First-principles data

Q: What does ωB97M-V//ωB97X-D3(BJ) give for the gas-phase dissociation Hf(OMe)4 → Hf(OMe)3 + OCH3 (remark: not checked against measurements)?
A: The bond dissociation energy at 0 K is 5.08 eV.

Task: estimate the ωB97M-V//ωB97X-D3(BJ) result for the dissociative (e,2e) reaction of gas-phase CClI₃ leading to neutral CI₃ and the Cl⁺ ion.
Answer: thermochemical threshold energy at 0 K 15.83 eV

Q: What does HSE06-D3(BJ)//r²SCAN+rVV10 give for the reaction APTES → C9H22NO3Si* + H* (by N-H scission; APTES = (3-aminopropyl)triethoxysilane) on amorphous HfO2 with 6.7 OH per nm² (1.19 nm² cell) (remark: r2SCAN+rVV10 missed its lab check on barriers; a higher saddle may lie on the way; an unconfirmed saddle; one patch of a glass that a learned potential made)?
A: The activation barrier (from the adsorbed state) is 1.20 eV and the transition-state energy (relative to the separated reactants) is -1.04 eV.

Q: What does transition-state theory on HSE06-D3(BJ)//r²SCAN+rVV10 give for the etch step (*O)(*Si)(*SiH)SiF + HF(g) → (*O)(*SiH)SiF2 + *SiH (HF breaking the Si-Si back bond; O inserted in one of its back bonds) on Si(100)-(2×1) slab fully H-capped at the dimers, one H per dimer atom (1.18 nm² cell) (remark: r2SCAN+rVV10 missed its lab check on barriers)?
A: The log10 of the rate of crossing the barrier in s⁻¹ (from the gas at 1 Torr, per free site, 25 °C) is -19.4, the log10 of the rate of crossing the barrier in s⁻¹ (from the gas at 1 Torr, per free site, 250 °C) is -9.7, the log10 of the rate of crossing the barrier in s⁻¹ (from the gas at 1 Torr, per free site, 600 °C) is -4.5, the log10 of the rate constant of crossing the barrier in s⁻¹ (from the adsorbed state, 25 °C) is -15.1, the log10 of the rate constant of crossing the barrier in s⁻¹ (from the adsorbed state, 250 °C) is -3.3 and the log10 of the rate constant of crossing the barrier in s⁻¹ (from the adsorbed state, 600 °C) is 3.0.

Task: estimate the HSE06 (relaxed in HSE06) result for self-trapped holes (a peroxide at charge +2) in amorphous InGaZnO4 of low density (5.24 g/cm³) (on atoms within a few Å of an O site at the top of the valence band, originally bonded to Zn at 1.83 Å, Zn at 1.90 Å, In at 2.11 Å) (remark: a learned potential made the glass; not checked against measurements, and a related check on crystals missed; one site in one model).
Answer: transition level below conduction band (+2/0) 2.15 eV, transition level below conduction band (+2/+1) 2.02 eV, transition level below conduction band (+1/0) 2.28 eV, transition level above valence band (+2/0) 0.48 eV, transition level above valence band (+2/+1) 0.61 eV and transition level above valence band (+1/0) 0.35 eV

Task: estimate the ωB97X-D3(BJ) result for gaseous RuHCl2 (name: dichlorohydridoruthenium).
Answer: Ru-H distance 1.546 Å, Ru-Cl distance (center to ligand) 2.210 Å, Cl-Ru-Cl angle 171 degrees and Cl-Ru-H angle 94 degrees

Q: What does r²SCAN on r²SCAN+rVV10 geometries give for a free-standing (011) slab of monoclinic (P21/c) ZrO₂ with 8 cation layers (2×1 cell, bare) (remark: not checked against measurements)?
A: The surface energy (mean of both faces) is 1.6 J/m2, the energy relative to the bulk monoclinic (P21/c) phase is 470.2 meV per cation and the magnitude of the difference between its faces' vacuum levels is 0.00 eV.

Q: What does ωB97X-D3(BJ) give for the gas-phase ligand-exchange TS for RhF₆ + Al(CH₃)₃ → Rh(CH₃)F₅ + Al(CH₃)₂F (quartet path, step 2 of 2)?
A: The Rh-F distance (bond that the reaction breaks) is 2.28 Å, the Rh-F Mayer bond order (bond that the reaction breaks) is 0.28, the Al-C distance (bond that the reaction breaks) is 4.23 Å, the Al-C Mayer bond order (bond that the reaction breaks) is 0.00, the Rh-C distance (bond that the reaction forms) is 2.94 Å and the Rh-C Mayer bond order (bond that the reaction forms) is 0.36.

Q: What does HSE06 give for ZrBe₅ in P6/mmm (r2SCAN structure)?
A: The mean Fermi velocity is 5.73 ×10⁵ m/s.

Task: estimate the transition-state theory on optB88-vdW//r²SCAN+rVV10 result for the reaction [C2H5O]* + HfCl4 → Cl* + [C2H5O]HfCl3* at a full inhibitor layer of ethanol (bound by EtOH → C2H5O* + ½ H2; 5.7 per nm²), less one molecule per cell, on clean (0001) surface of ruthenium (1.57 nm² cell, gas at 10 Pa) (remark: not checked against measurements; an unconfirmed saddle; the separated products may be too high; with estimated vibrations).
Answer: log10 of the net rate per site in s⁻¹, ignoring competing reactions (150 °C) 4.1, log10 of the net rate per site in s⁻¹, ignoring competing reactions (250 °C) 3.8 and log10 of the net rate per site in s⁻¹, ignoring competing reactions (350 °C) 3.4

Q: What does harmonic transition-state theory on r²SCAN+rVV10//rev-vdW-DF2 give for the surface reaction SiF₃CH₃_ads → SiF₂CH₃_ads + F_ads on single-crystal Ir(111) (remark: the same calculation in rev-vdW-DF2 missed its lab check on barriers)?
A: The log10 of the forward rate constant in s⁻¹ (200 °C) is 1.2, the log10 of the forward rate constant in s⁻¹ (300 °C) is 3.1, the log10 of the forward rate constant in s⁻¹ (400 °C) is 4.4, the log10 of the backward rate constant in s⁻¹ (300 °C, per site at unit coverages) is 8.8 and the log10 of the reaction probability per collision from the gas (300 °C) is -8.8.

Q: What does LAK on r²SCAN geometries give for an O atom (of a hydroxyl; neighbours Zn at 1.99 Å (which has 4 O), Zn at 2.04 Å (4 O), Zn at 2.10 Å (5 O); H at 0.966 Å; 0.97 Å from the defect) at interstitial H (charge +1; as a hydroxyl; nearest metals Zn at 2.3 Å, Zn at 2.4 Å, Zn at 2.4 Å, Zn at 2.5 Å and Zn at 2.9 Å) in amorphous oxide of In and Zn in the atomic ratio 1:5 (remark: such values missed their lab check; a learned potential made the glass; includes a lasting rearrangement of the glass)?
A: The quadrupole coupling C_Q of ¹⁷O is -6.76 MHz and the field-gradient asymmetry η is 0.16.

Task: estimate the HISS result for a Si dangling bond (Si_3≡Si•) with added H near the SiO₂/Si(001) interface (0.8 Å into the Si from interface 2) (remark: one site in one model; shallow levels aren't counted; a lower structure may be missing).
Answer: stable charge across the gap of Si 0.00 e

Task: estimate the r²SCAN+rVV10 result for a free-standing (-111) film of 3 cation layers cut from monoclinic (P21/c) Hf0.5Zr0.5O2 (Hf and Zr in alternate planes, with 4 H2O taken up on each face per 44 Å² cell) (remark: not checked against measurements).
Answer: mean bond length in cation layer 1 (counted from the surface, mean of both faces) 2.143 Å and mean bond length in cation layer 2 (counted from the surface, mean of both faces) 2.135 Å

Task: estimate the DD-r²SCAN result for an interstitial Au atom in alpha-aluminium oxide in R3̄c (net spin 0 μB at charge +5 and 1 μB at charge +4) (remark: the same atoms are lower as another defect; one charge is never the lowest (negative U); an unsure charge correction).
Answer: mass-weighted displacement ΔQ between the charge states (+5/+4) 1.59 amu^½ Å and largest displacement of an atom between the charge states (+5/+4) 0.19 Å

Q: What does ωB97M-V//ωB97X-D3(BJ) give for gaseous VO(OH) (name: hydroxooxovanadium)?
A: The V 4s share of the extra electron's orbital in the relaxed anion is 56 %, the V 3d share of the extra electron's orbital in the relaxed anion is 25 %, the O 2p share of the extra electron's orbital in the relaxed anion is 6 %, the share of the extra electron's orbital in the relaxed anion that lies outside the free atoms' occupied shells is 12 % and the root-mean-square radius of the extra electron's orbital in the relaxed anion is 2.0 Å.

Task: estimate the optB86b-vdW result for a sliding α-In₂Se₃ vdW bilayer (outer cation planes fourfold coordinated, initial stacking AbBcA BaCcB, final stacking AbBcA CbAaC) (under a vertical pressure of 0.5 GPa, sites lettered from the bottom, anions in capitals) (remark: not checked against measurements; a layer's own planes slip at some shifts, so it may keep its form only by symmetry; sensitive to the choice of valence shells).
Answer: peak interlayer shear stress 465 MPa

Q: What does transition-state theory on rev-vdW-DF2//r²SCAN+rVV10 give for the reaction O-H* + Ru(EtCp)(NC4H4) → O-Ru(EtCp)* + pyrrole (Ru(EtCp)(NC4H4) = (ethylcyclopentadienyl)(pyrrolyl)ruthenium) at a full inhibitor layer of (dimethylamino)trimethylsilane (bound by SiMe3(NMe2) + H* → SiC3H9* + C2H7N; 0.7 per nm²) on methylated a-SiO₂ representing SiOCH, with surface densities of 2.8 nm⁻² for Si-CH₃ and 1.4 nm⁻² for OH (1.45 nm² cell, gas at 10 Pa) (remark: not checked against measurements; from a constrained structure, not a true saddle; one patch of a glass that a learned potential made; the slab may have a lower form; the true top may be higher; with estimated vibrations)?
A: The Arrhenius activation energy of the reaction from the adsorbed state (250 °C) is 1.11 eV, the log10 of the rate constant of the reaction from the adsorbed state in s⁻¹ (250 °C) is 1.2, the log10 of the reverse rate constant in s⁻¹ (250 °C) is 12.3 and the log10 of the reaction probability per collision (250 °C) is -15.3.

Q: What does PBEsol on HSE06 geometries give for As replacing Si complexed with an interstitial N atom in 4H-carborundum (4H polytype, charge +1, spin 1/2, on the quasi-cubic site of Si, about C1 symmetry, nucleus: C with 1 N at 1.35 Å, 1 Si at 1.80 Å and 1 As at 1.84 Å, with the most spin)?
A: The isotropic ¹³C hyperfine coupling a is 51.8 MHz, the axial ¹³C hyperfine coupling b (A∥ = a + 2b) is 58.9 MHz and the net spin on the atom (in its Voronoi cell) is 0.599 electrons.

Task: estimate the HSE06 on r²SCAN+rVV10 geometries result for LaScO₃ perovskite (stress-free, space group Pnma) (remark: not checked against measurements).
Answer: theoretical band gap 5.9 eV

Task: estimate the ωB97M-V/SMD//B3LYP-D4 with 12 explicit outer waters plus a DLPNO-CCSD(T) correction found without them result for the addition of NH₃ to [Hg(NH₃)₄]²⁺ to form [Hg(NH₃)₅]²⁺ in aqueous solution (remark: the same calculation in ωB97M-V/SMD missed its lab check; the method's mean absolute error on like measurements is 2.3 log units).
Answer: log10 of the binding constant at 25 °C -1.4

Q: What does PBE0-D3(BJ)//ωB97X-D3(BJ) give for the gas-phase dissociation InMe2(CF3) → InMe2 + CF3 (remark: not checked against measurements)?
A: The bond dissociation energy at 0 K is 2.63 eV.

Task: estimate the r²SCAN result for vacancy-mediated Ag diffusion in rhenium in P6₃/mmc (on Re's site, paired with a vacancy of Re) (remark: this method missed its lab check on differences between solutes).
Answer: activation energy of diffusion with equilibrium vacancies 4.84 eV and activation energy of diffusion at a fixed vacancy concentration 1.59 eV

Q: What does r²SCAN+rVV10 give for the band of the Sn-F stretch of F bonded to Sn (6 modes per cell) on fluorinated rutile SnO2(110), with 4.7 terminal F and 4.7 bridging F per nm² (1.3 nm² cell) (remark: such values missed their lab check in r2SCAN+rVV10)?
A: The harmonic wavenumber of the band's lowest mode is 636 cm-1 and the harmonic wavenumber of the band's highest mode is 659 cm-1.